First-principles data

formula & system & theory & remark & result \\
\hline
polar orthorhombic (Pca21) HfO$_2$ with Ce on 6.25% of the cation sites & (111) layer strained biaxially by +2%, random alloy modelled by a single Hf$_{30}$Ce$_2$O$_{64}$ SQS, no domain walls, long axis as 1 and polarization direction as 3, fluorite taken as the nonpolar reference & r²SCAN & not checked against measurements & piezoelectric constant e33 -1.51 C/m²; piezoelectric constant e31 -3.03 C/m²; piezoelectric constant e32 -1.79 C/m²; piezoelectric constant e15 -0.52 C/m²; piezoelectric constant e24 0.59 C/m² \\
polar orthorhombic (Pca21) Hf0.5Zr0.5O2 with W on 6.25% of the cation sites and compensating vacancies on 3.12% of the cation sites & stress-free, one quasi-random Zr15Hf14W2O64 cell, single domain, axis 1 the long one and 3 along the polarization as counted from fluorite & HSE06 & not checked against measurements & piezoelectric constant e33 -1.88 C/m²; piezoelectric constant e31 -3.21 C/m²; piezoelectric constant e32 -2.26 C/m²; piezoelectric constant e15 -0.47 C/m²; piezoelectric constant e24 0.34 C/m² \\
wurtzite Al$_{0.75}$Sc$_{0.25}$N doped with 8.33% B on the cation sites & (0001) monodomain film, in-plane biaxial strain -2%, a single quasi-random Al$_{32}$Sc$_{12}$B$_4$N$_{48}$ configuration & PBEsol & not checked against measurements & piezoelectric constant e33 1.82 C/m²; piezoelectric constant e31 -0.62 C/m²; piezoelectric constant e15 -0.43 C/m²; piezoelectric constant e31,f of a clamped film -1.45 C/m² \\
polar orthorhombic (Pca21) ZrO2 with La on 6.25% of the cation sites and Ta on 6.25% of the cation sites & stress-free, one quasi-random Zr28La2Ta2O64 cell, single domain, axis 1 the long one and 3 along the polarization as counted from fluorite & r2SCAN+rVV10 & not checked against measurements & piezoelectric constant e33 -1.92 C/m²; piezoelectric constant e31 -1.96 C/m²; piezoelectric constant e32 -1.88 C/m²; piezoelectric constant e15 -0.27 C/m²; piezoelectric constant e24 0.77 C/m² \\
ZrO$_2$:(Y,F) in the polar Pca2₁ phase, 6.25% cation-site Y and 3.12% anion-site F & fully relaxed, one Zr$_{30}$Y$_2$O$_{62}$F$_2$ special quasirandom structure (SQS), single-domain, x_1 along the long axis and x_3 along P, with P referenced to fluorite & PBEsol & not checked against measurements & piezoelectric constant e33 -1.45 C/m²; piezoelectric constant e31 -1.47 C/m²; piezoelectric constant e32 -1.69 C/m²; piezoelectric constant e15 -0.25 C/m²; piezoelectric constant e24 0.75 C/m² \\
polar orthorhombic (space group No. 29) Hf$_{0.5}$Zr$_{0.5}$O$_2$ co-substituted with Al (6.25% of cation sites) and Y (6.25% of cation sites) plus compensating O-site vacancies (3.12% of O sites) & fully relaxed, one Hf$_{14}$Zr$_{14}$Al$_2$Y$_2$O$_{62}$ special quasirandom structure (SQS), single-domain, x_1 along the long axis and x_3 along P, with P referenced to fluorite & r2SCAN+rVV10 & not checked against measurements & piezoelectric constant e33 -1.85 C/m²; piezoelectric constant e31 -0.53 C/m²; piezoelectric constant e32 -1.59 C/m²; piezoelectric constant e15 -0.26 C/m²; piezoelectric constant e24 1.14 C/m² \\
wurtzite GaN doped with 8.33% Lu on the cation sites & (0001) monodomain film, in-plane biaxial strain +3%, a single quasi-random Ga$_{44}$Lu$_4$N$_{48}$ configuration & LDA & not checked against measurements & piezoelectric constant e33 1.60 C/m²; piezoelectric constant e31 -0.27 C/m²; piezoelectric constant e15 -0.15 C/m²; piezoelectric constant e31,f of a clamped film -0.81 C/m² \\
polar orthorhombic (Pca21) ZrO2 with Ce on 12.5% of the cation sites, with the dopants filling adjacent cation planes in turn, normal to the polar phase's c axis & stress-free, Zr28Ce4O64 cell, single domain, axis 1 the long one and 3 along the polarization as counted from fluorite & r²SCAN & not checked against measurements & piezoelectric constant e33 -1.58 C/m²; piezoelectric constant e31 -1.76 C/m²; piezoelectric constant e32 -2.04 C/m²; piezoelectric constant e15 -0.20 C/m²; piezoelectric constant e24 0.71 C/m² \\
polar orthorhombic (Pca21) HfO2 with Ce on 12.5% of the cation sites & (001) film at +2% biaxial strain, one quasi-random Hf28Ce4O64 cell, single domain, axis 1 the long one and 3 along the polarization as counted from fluorite & r²SCAN & not checked against measurements & piezoelectric constant e33 -2.38 C/m²; piezoelectric constant e31 -3.78 C/m²; piezoelectric constant e32 -2.02 C/m²; piezoelectric constant e15 -0.66 C/m²; piezoelectric constant e24 0.34 C/m² \\
vacancy-compensated Co-doped Pca2₁ Hf$_{0.5}$Zr$_{0.5}$O$_2$, Co on 9.38% of cation sites and vacancies on 4.69% of O sites & fully relaxed, one Zr$_{15}$Hf$_{14}$Co$_3$O$_{61}$ special quasirandom structure (SQS), single-domain, x_1 along the long axis and x_3 along P, with P referenced to fluorite & r²SCAN & not checked against measurements & piezoelectric constant e33 -0.84 C/m²; piezoelectric constant e31 -0.23 C/m²; piezoelectric constant e32 -1.05 C/m²; piezoelectric constant e15 0.18 C/m²; piezoelectric constant e24 0.89 C/m² \\
wurtzite GaN with 16.7% Mg and 16.7% Ge on the cation sublattice & no applied stress, one SQS realization with cell contents Ga$_{32}$Mg$_8$Ge$_8$N$_{48}$, uniformly poled (one domain) & r2SCAN+rVV10 & not checked against measurements & piezoelectric constant e33 0.88 C/m²; piezoelectric constant e31 -0.44 C/m²; piezoelectric constant e15 -0.31 C/m²; piezoelectric constant e31,f of a clamped film -0.68 C/m² \\
wurtzite AlN with La on 25% of the cation sites, with the dopants filling whole columns along c & stress-free, Al36La12N48 cell, single domain & LDA & not checked against measurements & piezoelectric constant e33 0.96 C/m²; piezoelectric constant e31 -0.45 C/m²; piezoelectric constant e15 -0.57 C/m²; piezoelectric constant e31,f of a clamped film -0.70 C/m² \\
wurtzite GaN doped with 33.3% Sc on the cation sites & (0001) monodomain film, in-plane biaxial strain 0%, a single quasi-random Ga$_{32}$Sc$_{16}$N$_{48}$ configuration & PBEsol & not checked against measurements & piezoelectric constant e33 1.71 C/m²; piezoelectric constant e31 -0.54 C/m²; piezoelectric constant e15 -0.25 C/m²; piezoelectric constant e31,f of a clamped film -1.46 C/m² \\
wurtzite AlN with 25% Mg and 25% Zr on the cation sublattice & no applied stress, one SQS realization with cell contents Al$_{24}$Mg$_{12}$Zr$_{12}$N$_{48}$, uniformly poled (one domain) & r²SCAN & not checked against measurements & piezoelectric constant e33 3.10 C/m²; piezoelectric constant e31 -0.69 C/m²; piezoelectric constant e15 -0.25 C/m²; piezoelectric constant e31,f of a clamped film -2.99 C/m² \\
polar Pca2₁ phase of ZrO$_2$ with 6.25 cat.% Sr and compensating vacancies on 3.12% of O sites, the Sr filling adjacent cation planes perpendicular to b in turn & stress-free Zr$_{30}$Sr$_2$O$_{62}$ cell, monodomain, 1 = long axis, 3 = polarization direction with fluorite as the nonpolar reference & HSE06 & not checked against measurements & piezoelectric constant e33 -1.23 C/m²; piezoelectric constant e31 -2.00 C/m²; piezoelectric constant e32 -1.71 C/m²; piezoelectric constant e15 -0.73 C/m²; piezoelectric constant e24 0.34 C/m² \\
orthorhombic Pca2₁ Hf$_{0.25}$Zr$_{0.75}$O$_2$ & fully relaxed, one Zr$_{24}$Hf$_8$O$_{64}$ special quasirandom structure (SQS), single-domain, x_1 along the long axis and x_3 along P, with P referenced to fluorite & LDA & not checked against measurements & piezoelectric constant e33 -1.69 C/m²; piezoelectric constant e31 -1.22 C/m²; piezoelectric constant e32 -1.62 C/m²; piezoelectric constant e15 -0.18 C/m²; piezoelectric constant e24 0.76 C/m² \\